Calculated properties

compound	space group	case	functional	result
calcium thioaluminate	No. 166	-	rVV10	harmonic average of the effective mass of holes over crystal directions 0.816 m_0; arithmetic mean of the Voigt and Reuss shear moduli 20.51 GPa; Hill-averaged Young's modulus 52.75 GPa; elastic constant C11 92.42 GPa; elastic constant C12 36.86 GPa
Mg2In	No. 139	-	rSCAN	Fermi-surface average of v_F 11.98 10⁵ m/s
ZnGa7	Fm-3m	-	GGA-PBEsol	minimum optical phonon frequency ω_min at the Γ point (imaginary modes negative) 26.71 cm^-1
Au2AgZn	No. 123	at a pressure of 6 GPa	r²SCAN	calculated band-gap energy 0.00 eV